Computed values

Within r2SCAN+rVV10+SOC, a vacancy of In beside an adatom of H in free-standing monolayer InSe (remark: such values missed their lab check) is found to have a trap level E<sub>t</sub> − E<sub>v</sub> (0/-) of 2.09 eV, a trap depth E<sub>c</sub> − E<sub>t</sub> (0/-) of -0.04 eV, a position of the 0/-1 defect transition level relative to E<sub>vac</sub> of -4.15 eV, a trap level E<sub>t</sub> − E<sub>v</sub> (-/2-) of 2.36 eV, a trap depth E<sub>c</sub> − E<sub>t</sub> (-/2-) of -0.31 eV and a position of the -1/-2 defect transition level relative to E<sub>vac</sub> of -3.88 eV. Within DD-r2SCAN, a Ru-for-Ti substitution in rutile titania (overall spin moment 2 μB when the defect charge is +2, 3 μB when it is +1) (remark: depends on the cell's size; the host itself traps this carrier about as well) is found to have a trap level E<sub>t</sub> − E<sub>v</sub> (2+/+) of 0.49 eV and a trap depth E<sub>c</sub> − E<sub>t</sub> (2+/+) of 2.99 eV. Within r2SCAN, Sb on Hf's site in HfSiO4 (I41/amd) (net spin 0 μB at charge +1 and 1 μB at charge 0) (remark: one charge is never the lowest (negative U); this method missed its lab check) is found to have a trap level E<sub>t</sub> − E<sub>v</sub> (+/0) of 2.49 eV and a trap depth E<sub>c</sub> − E<sub>t</sub> (+/0) of 3.50 eV. B on As's site in Al4Sb3As (P-43m) (an ordered alloy) was studied in DD-RSH-CAM (remark: not converged with the cell's size; spin-orbit coupling matters here, and is left out; may be too deep), where its trap level E<sub>t</sub> − E<sub>v</sub> (0/-) equals 0.24 eV and its trap depth E<sub>c</sub> − E<sub>t</sub> (0/-) equals 1.23 eV. Within r2SCAN with HSE06 band edges, a Pb-for-Al substitution in Al<sub>7</sub>InN<sub>8</sub> (Cm, No. 8) (ordered compound, not a random alloy, Wyckoff site 2a, 4 × N at d<sub>avg</sub> = 1.91 Å) (remark: spin-orbit coupling matters here, and is left out; the host's gap may be too narrow; this method missed its lab check) is found to have a trap level E<sub>t</sub> − E<sub>v</sub> (+/0) of 2.95 eV, a trap depth E<sub>c</sub> − E<sub>t</sub> (+/0) of 1.58 eV, a trap level E<sub>t</sub> − E<sub>v</sub> (0/-) of 3.29 eV and a trap depth E<sub>c</sub> − E<sub>t</sub> (0/-) of 1.24 eV. Within r2SCAN+rVV10 on r2SCAN geometries, Sn_i in a-C:H with 36 at.% H (mean of per-cell minimum-energy sites) (remark: not checked against measurements; the glass is a bond-switching model; charge or spin leaves the guest in some cells; inside a band) is found to have a trap level E<sub>t</sub> − E<sub>v</sub> (2+/+) of -1.17 eV and a trap level E<sub>t</sub> − E<sub>v</sub> (+/0) of -0.05 eV. Within r2SCAN, an Ir-for-Ga substitution in gallium(III) phosphide (lowest-energy configuration for each charge state) (remark: the spin is unsure; not checked against measurements) is found to have a trap level E<sub>t</sub> − E<sub>v</sub> (+/0) of 0.53 eV, a shift per unit pressure of the (+1/0) defect level measured from the valence band edge, E<sub>T</sub> − E<sub>V</sub> of -13 meV/GPa and a d[E<sub>C</sub> − ε(+1/0)]/dP of -6 meV/GPa. A Fe-for-Zn substitution in ZnMgSe<sub>2</sub> (P-4m2, No. 115) (atomically ordered alloy) was studied in r2SCAN+rVV10 with HSE06 band edges (remark: less sure for a partly filled d or f shell; the host's gap may be too narrow; this method missed its lab check), where its trap level E<sub>t</sub> − E<sub>v</sub> (+/0) equals 1.05 eV and its trap depth E<sub>c</sub> − E<sub>t</sub> (+/0) equals 1.89 eV.